DFT results

Calculations on a (010) film of NiYb (about 10 Å thick) with DFT (PBEsol) (remark: doubtful) yield a work function of 3.34 eV.
Calculations on a neutral Ga interstitial (Ga_i) in Ba2GaSi3 (space group Fmmm) (24-atom supercell) with OFR2 yield a density of states within about 0.4 eV of the Fermi level of 0.522 states/eV per atom.
With HSE06 hybrid DFT, we obtain for Sr2Rh5Ge4 (space group Fmmm) a density of states within about 0.4 eV of the Fermi level of 0.316 states/eV per atom.
Calculations on RbSnCl2I (space group P-1) with HSE06 hybrid DFT yield a calculated widest gap near the Fermi level of 2.681 eV and a calculated gap between filled and empty levels of 2.681 eV.
With HSE06 hybrid DFT, we obtain for Sr3FeSn2O9 (space group P-3m1) a magnetic moment of 0.27 μB per atom.
Calculations on Pb on the Bi site (Pb_Bi) in bismuth vanadate (BiVO4) (space group C2) (1-in-4 replacement) with CAM-B3LYP yield a calculated gap between filled and empty levels of 4.099 eV, a net spin moment of the cell of 1 μB and a largest spin moment on one atom of 0.185 μB.
With HSEsol, we obtain for Nb2Al (space group I4/mcm) a density of states within about 0.4 eV of the Fermi level of 0.528 states/eV per atom.
With r2SCAN meta-GGA, we obtain for P on the Si site (P_Si) (site 7 of 10) in SnGe3Si10 (space group R3m) (1-in-30 replacement) a density of states within about 0.4 eV of the Fermi level of 0.136 states/eV per atom.
With DFT-LDA, we obtain for Zn substituting for Cu in Zr3NiCu2Al3 (space group P31m) (1 in 6) a density of states within about 0.4 eV of the Fermi level of 0.539 states/eV per atom.
Calculations on the ScPtCu (100) surface (space group I4mm) (8.4 Å thin film) with HSE06 hybrid DFT yield a calculated band gap of 0.00 eV.
With HSE06 hybrid DFT, we obtain for a (11-20) slab of silver indium selenide (AgInSe2) (space group R3m) (8.6 Å thin film) a calculated smallest direct gap of 1.536 eV. When bulk AgInSe2 (chalcopyrite, I-42d) is measured, the band gap is 1.2 eV (298 K).
Calculations on CsGdS2 (space group P63/mmc) with HSE06 hybrid DFT yield a calculated widest gap near the Fermi level of 2.851 eV, a calculated gap between filled and empty levels of 2.851 eV and a largest spin moment on one atom of 6.864 μB.
With DFT (PBEsol), we obtain for the PbSn2Te3 (100) surface (space group Immm) (4.5 Å thin film) an electron affinity of 3.74 eV.
Calculations on a 2D sheet of HfBiTe (space group R-3m) (thickness 1 layer) with r²SCAN+D3(BJ) yield a density of states within about 0.2 eV of the Fermi level of 0.440 states/eV per atom.
Calculations on a neutral Hg-on-S antisite defect (Hg_S) (site 1 of 4) in HgZn5S4Se2 (space group P1) (24-site supercell, all Δμ = 0 relative to the elemental phases) with LAK (remark: doubtful: it includes the strain energy of another functional's geometry) yield a formation energy of 5.40 eV.
Calculations on S substituting for Te (site 2 of 3) in VPt3Se5Te3 (space group P3m1) (1 in 9) with rVV10 yield a density of states within about 0.4 eV of the Fermi level of 0.404 states/eV per atom, a spin polarisation near the Fermi level of 42.98 %, a net spin moment of the cell of 4.371 μB and a largest spin moment on one atom of 1.623 μB.
With HSE06 hybrid DFT, we obtain for Pt on the Al site (Pt_Al) in calcium titanate-type magnesium aluminate (1-in-12 replacement) a calculated widest gap near the Fermi level of 2.286 eV, a calculated gap between filled and empty levels of 2.286 eV, a net spin moment of the cell of 1 μB and a largest spin moment on one atom of 0.583 μB.
With r2SCAN meta-GGA, we obtain for a neutral Ga-on-Si antisite (5-fold site) in La2Ir4GaSi3 (space group P-4m2) (30-atom cell, from the pure elements) a formation energy of 0.80 eV.
With r2SCAN meta-GGA, we obtain for Ga on the Sn site (Ga_Sn) (site 1 of 2) in Sn6AsTe3S2 (space group C2/m) (1-in-18 replacement) (remark: doubtful: it includes the strain energy of another functional's geometry) a substitution energy of 0.28 eV.
With r2SCAN meta-GGA, we obtain for a 2D sheet of ScSeCl (space group Pmmn) (3-layer slab) (remark: doubtful) an electron effective mass of 1.83 electron masses.
With HSE06 hybrid DFT, we obtain for a neutral Ru-on-Li antisite defect (Ru_Li) in LiCa2RuO6 (space group P2_1/c) (40-atom supercell) a density of states within about 0.4 eV of the Fermi level of 0.008 states/eV per atom, a net spin moment of the cell of 11 μB and a largest spin moment on one atom of 1.756 μB.
With HSE06 hybrid DFT, we obtain for the ScSeS (010) surface (space group P-1) (9.6 Å thin film) an electron affinity of 3.73 eV.
With HSE06 hybrid DFT, we obtain for Ta4FePt (space group P4/mcc) a density of states within about 0.4 eV of the Fermi level of 0.650 states/eV per atom.
Calculations on the (001) surface of Mg5Rh4Ga2 (space group P-1) (14.9 Å film) with r2SCAN meta-GGA yield a work function of 4.37 eV.